Calculated properties

Within HSE06 ΔSCF on r2SCAN+rVV10 geometries, a C atom (bonded to 2 N, and to Ti of the surface) of intact adsorbed 1,3-dimethylimidazol-2-ylidene on hydroxyl-covered anatase TiO$_2$(001) with a terminal OH density of 4.7 × 10¹⁴ cm⁻² (θ = 0.78 nm⁻²) (remark: the real surface's full reconstruction is left out; at best metastable, as a reacted form is lower) is found to have a C 1s BE (vs. E$_{vac}$ of the adsorbate-free surface, one-point calibration to experiment) of 291.27 eV.

A C atom (in a molecule with no bond to the surface; bonded to 2 O and C) of intact adsorbed EtCOOH on β-Si$_3$N$_4$(0001) slab terminated by 6.0 NH$_2$ and 6.0 NH per square nanometer of surface (θ = 0.67 nm⁻²) was studied in HSE06 ΔSCF on r2SCAN+rVV10 geometries (remark: its lab check passed, but had no case like this; less sure, as electrons probably drifted into a level that the hole pulls down), where its C 1s BE (vs. E$_{vac}$ of the adsorbate-free surface, one-point calibration to experiment) equals 292.92 eV.

A C atom (bonded to H and 2 C, and to Ge of the surface; one of 2 alike) of intact adsorbed benzene on clean Ge(100)-p(2×2) with buckled dimers (θ = 0.78 nm⁻²) was studied in PBEsol ΔSCF on r2SCAN+rVV10 geometries, where its C 1s BE (vs. E$_{vac}$ of the adsorbate-free surface, one-point calibration to experiment) equals 289.08 eV.

Within r2SCAN ΔSCF on r2SCAN+rVV10 geometries, a C atom (bonded to 3 H and Ga; one of 2 alike) of intact adsorbed GaMe3 on pristine monoclinic HfO$_2$(001) (θ = 0.95 nm⁻²) (remark: its lab check passed, but had no case like this; the surface is metastable, as it has a lower form) is found to have a C 1s BE (vs. E$_{vac}$ of the adsorbate-free surface, one-point calibration to experiment) of 289.07 eV.

A C atom (in C2H5; bonded to 2 H and C, and to Si of the surface) of reacted GaEt3 (split into C4H10Ga (on Ge) and C2H5 (on Si)) on Si$_{0.5}$Ge$_{0.5}$(100)-p(2×2) (clean, asymmetric-dimer model) (θ = 0.82 nm⁻²) was studied in HSE06 ΔSCF on r2SCAN+rVV10 geometries (remark: its lab check passed, but had no case like this; one random arrangement of the alloy; other products may be lower), where its C 1s BE (vs. E$_{vac}$ of the adsorbate-free surface, one-point calibration to experiment) equals 288.84 eV.

Within PBEsol ΔSCF on r2SCAN+rVV10 geometries, a C atom (bonded to 3 H and Pt; one of 3 alike) of intact adsorbed Pt(MeCp)Me3 on ZrO$_2$($\bar{1}$11) (monoclinic, hydroxylated, bridging OH at 4.5 nm⁻²) (θ = 0.75 nm⁻²) (remark: its lab check passed, but had no case like this) is found to have a C 1s BE (vs. E$_{vac}$ of the adsorbate-free surface, one-point calibration to experiment) of 288.76 eV.

Within PBEsol ΔSCF on r2SCAN+rVV10 geometries, a C atom (in C4H10Ga; bonded to 3 H and C; one of 2 alike) of reacted GaEt3 (split into C4H10Ga (on Al) and C2H5 (on Al)) on bare Al(111) (coverage 0.91 per nm²) (remark: its lab check passed, but had no case like this; other products may be lower) is found to have a C 1s core-level binding energy relative to E$_F$ (calibrated against one experimental peak) of 284.74 eV.

A C atom (in C4H12NSi; bonded to 3 H and Si; one of 2 alike) of reacted SiMe2(NMe2)2 (split into C4H12NSi (on Ga and O) and C2H6N (on Ga)) on bare β-Ga2O3(010) (coverage 0.73 per nm²) was studied in PBEsol ΔSCF on r2SCAN+rVV10 geometries (remark: its lab check passed, but had no case like this; the surface is metastable, as it has a lower form; other products may be lower), where its C 1s BE (vs. E$_{vac}$ of the adsorbate-free surface, one-point calibration to experiment) equals 290.45 eV.

A C atom (bonded to 2 H, N and C; one of 4 alike) of intact adsorbed SiH2(NEt2)2 on am-Al$_2$O$_3$ with a surface OH concentration of 7.2 per nm² (θ = 0.45 nm⁻²) was studied in HSE06 ΔSCF on r2SCAN+rVV10 geometries (remark: its lab check passed, but had no case like this; one small patch, and a learned potential made the glass; the surface is metastable, as it has a lower form), where its C 1s BE (vs. E$_{vac}$ of the adsorbate-free surface, one-point calibration to experiment) equals 291.11 eV.

Within HSE06 ΔSCF on r2SCAN+rVV10 geometries, a C atom (in CH3Zn; bonded to 3 H and Zn) of the adsorbed product of the step O-H* + ZnMe2 → O-ZnMe* + CH4 on hydroxylated wurtzite ZnO(0001), with 5.6 bridging OH per nm² (coverage 0.92 per nm²) (remark: its lab check passed, but had no case like this; the slab has an unscreened polarization field; the slab's own field lowers the top's lines by roughly 0.2 eV against the substrate's; the product may have lower forms) is found to have a C 1s BE (vs. E$_{vac}$ of the adsorbate-free surface, one-point calibration to experiment) of 287.14 eV.

A C atom (bonded to H, O and C, and to Co of the surface) of intact adsorbed butanal on Co(0001) (clean surface) (θ = 1.19 nm⁻²) was studied in r2SCAN ΔSCF on r2SCAN+rVV10 geometries (remark: its lab check passed, but had no case like this), where its C 1s core-level binding energy relative to E$_F$ (calibrated against one experimental peak) equals 284.63 eV.

Within PBEsol ΔSCF on r2SCAN+rVV10 geometries, a C atom (bonded to 2 H, N and C; C-N 1.49 Å, C-C 1.52 Å; one of 2 alike) of intact adsorbed SiH2(NEt2)2 on Ru(0001) with one hcp-bound O atom per four top-layer Ru atoms (2×2 periodicity) (θ = 0.57 nm⁻²) (remark: its lab check passed, but had no case like this; partly dissociated, with a bond stretched by over 18%; at best metastable, as a reacted form is lower; a bond of the surface opens) is found to have a C 1s core-level binding energy relative to E$_F$ (calibrated against one experimental peak) of 285.79 eV.

A C atom (in C5HCuF6O2; bonded to H and 2 C) of the adsorbed product of the step O-H* + Cu(hfac)2 → O-Cu(hfac)* + Hhfac on α-cristobalite SiO2(101) with 4.9 single silanols per nm² (coverage 0.61 per nm²) was studied in HSE06 ΔSCF on r2SCAN+rVV10 geometries (remark: its lab check passed, but had no case like this; the product may have lower forms), where its C 1s BE (vs. E$_{vac}$ of the adsorbate-free surface, one-point calibration to experiment) equals 291.26 eV.

A C atom (in C8H21N2Si; bonded to 2 H, N and C; one of 4 alike) of reacted SiH2(NEt2)2 (split into C8H21N2Si (on O) and H (on Mo)) on Mo(110)-(2×1) with 0.5 ML of O in threefold hollow sites (θ = 0.55 nm⁻²) was studied in r2SCAN ΔSCF on r2SCAN+rVV10 geometries (remark: its lab check passed, but had no case like this; other products may be lower), where its C 1s core-level binding energy relative to E$_F$ (calibrated against one experimental peak) equals 285.59 eV.

Within r2SCAN ΔSCF on r2SCAN+rVV10 geometries, a C atom (in C8H24N4Ta; bonded to 3 H and N; C-N 1.46 Å; one of 2 alike) of reacted Ta(NMe2)5 (split into C8H24N4Ta (on Al and N) and C2H6N (on Al)) on bare, unpassivated (10$\bar{1}$0) AlN (θ = 0.59 nm⁻²) (remark: its lab check passed, but had no case like this; other products may be lower) is found to have a C 1s BE (vs. E$_{vac}$ of the adsorbate-free surface, one-point calibration to experiment) of 292.12 eV.

Within r2SCAN ΔSCF on r2SCAN+rVV10 geometries, a C atom (bonded to 2 F, and to 2 Si and 2 Ti of the surface) of intact adsorbed CF2 on clean C54-TiSi$_2$(001) slab (θ = 0.64 nm⁻²) (remark: its lab check passed, but had no case like this; the thin slab distorts; the surface is metastable, as it has a lower form; at best metastable, as a reacted form is lower) is found to have a C 1s core-level binding energy relative to E$_F$ (calibrated against one experimental peak) of 287.21 eV.

A C atom (bonded to 3 H and Pt; C-Pt 2.03 Å) of intact adsorbed Pt(MeCp)Me3 on clean cubic TaN(100) in a distorted geometry (θ = 0.65 nm⁻²) was studied in RPBE ΔSCF on r2SCAN+rVV10 geometries (remark: its lab check passed, but had no case like this; the thin slab distorts; the surface is metastable, as it has a lower form; partly dissociated, with a bond stretched by over 18%; the slab is probably too thin, so it may be 0.4 eV off), where its C 1s core-level binding energy relative to E$_F$ (calibrated against one experimental peak) equals 284.61 eV.

Within r2SCAN ΔSCF on r2SCAN+rVV10 geometries, a C atom (bonded to H, 2 C and Co; one of 5 alike) of intact adsorbed CoCp(CO)2 on bare, unpassivated (100) MgO (θ = 0.71 nm⁻²) (remark: its lab check passed, but had no case like this; less sure, as electrons probably drifted into a level that the hole pulls down) is found to have a C 1s BE (vs. E$_{vac}$ of the adsorbate-free surface, one-point calibration to experiment) of 290.54 eV.

A C atom (bonded to O and Mo; one of 4 alike) of intact adsorbed Mo(CO)6 on pristine (0001) facet of hexagonal-phase La$_2$O$_3$ (θ = 0.83 nm⁻²) was studied in r2SCAN ΔSCF on r2SCAN+rVV10 geometries (remark: its lab check passed, but had no case like this; a bond of the surface opens; a little less sure, as it converged slowly), where its C 1s BE (vs. E$_{vac}$ of the adsorbate-free surface, one-point calibration to experiment) equals 291.11 eV.

A C atom (in C12H9Co2O6; bonded to 2 C, and to 2 Pt of the surface) of reacted dicobalt hexacarbonyl tert-butylacetylene (split into C12H9Co2O6 (on Pt) and H (on Pt)) on bare Pt(111) (coverage 0.94 per nm²) was studied in RPBE ΔSCF on r2SCAN+rVV10 geometries (remark: its lab check passed, but had no case like this; other products may be lower), where its C 1s core-level binding energy relative to E$_F$ (calibrated against one experimental peak) equals 283.94 eV.

A C atom (bonded to H and 2 C, and to Zn of the surface) of intact adsorbed Pt(MeCp)Me3 on am-InGaZnO$_4$ with a surface OH concentration of 6.9 per nm² (θ = 0.86 nm⁻²) was studied in HSE06 ΔSCF on r2SCAN+rVV10 geometries (remark: its lab check passed, but had no case like this; one small patch, and a learned potential made the glass; the surface is metastable, as it has a lower form; partly dissociated, with a bond stretched by over 18%; a bond of the surface opens), where its C 1s BE (vs. E$_{vac}$ of the adsorbate-free surface, one-point calibration to experiment) equals 288.90 eV.

Within RPBE ΔSCF on r2SCAN+rVV10 geometries, a C atom (in C2H5Zn; bonded to 2 H, C and Zn) of the adsorbed product of the step ZnEt2 → ZnEt* + Et* on W(110)-(2×1) with 0.5 ML of O in threefold hollow sites (θ = 0.88 nm⁻²) (remark: its lab check passed, but had no case like this; the product may have lower forms) is found to have a C 1s core-level binding energy relative to E$_F$ (calibrated against one experimental peak) of 283.28 eV.

Within PBEsol ΔSCF on r2SCAN+rVV10 geometries, a C atom (bonded to 3 H and Si; one of 2 alike) of intact adsorbed SiMe2(NMe2)2 on Ta(110) (clean surface) (θ = 0.81 nm⁻²) (remark: its lab check passed, but had no case like this; at best metastable, as a reacted form is lower) is found to have a C 1s core-level binding energy relative to E$_F$ (calibrated against one experimental peak) of 284.66 eV.

A C atom (in C3H9Si; bonded to 3 H and Si; one of 3 alike) of reacted SiHMe3 (split into C3H9Si (on Pd) and H (on Pd)) on Pd(111) (clean surface) (θ = 0.95 nm⁻²) was studied in RPBE ΔSCF on r2SCAN+rVV10 geometries (remark: its lab check passed, but had no case like this; other products may be lower), where its C 1s core-level binding energy relative to E$_F$ (calibrated against one experimental peak) equals 283.23 eV.

Within HSE06 ΔSCF on r2SCAN+rVV10 geometries, a C atom (bonded to H and 2 C, and to C of the surface) of intact adsorbed aniline on bare 4H-SiC(11-20) (coverage 0.93 per nm²) is found to have a C 1s BE (vs. E$_{vac}$ of the adsorbate-free surface, one-point calibration to experiment) of 290.80 eV and a ΔE$_B$(C 1s) relative to the substrate line of 2.91 eV.

A C atom (bonded to 3 H and Pt; C-Pt 2.03 Å) of intact adsorbed Pt(MeCp)Me3 on bare, unpassivated (110) GaAs (θ = 0.74 nm⁻²) was studied in r2SCAN ΔSCF on r2SCAN+rVV10 geometries (remark: its lab check passed, but had no case like this; partly dissociated, with a bond stretched by over 18%; less sure, as electrons probably drifted into a level that the hole pulls down), where its C 1s BE (vs. E$_{vac}$ of the adsorbate-free surface, one-point calibration to experiment) equals 289.56 eV.

A C atom (in CH5GaN; bonded to 3 H and Ga) of the adsorbed product of the step N-GaMe2* + NH3 → N-GaMe(NH2)* + CH4 (earlier: GaMe3 binds at N-H and loses Me as CH4) on GaN(10$\bar{1}$0) slab with each top Ga terminated by a single NH$_2$ and each top N by a single H (θ = 1.01 nm⁻²) was studied in HSE06 ΔSCF on r2SCAN+rVV10 geometries (remark: its lab check passed, but had no case like this; the product may have lower forms), where its C 1s BE (vs. E$_{vac}$ of the adsorbate-free surface, one-point calibration to experiment) equals 288.22 eV.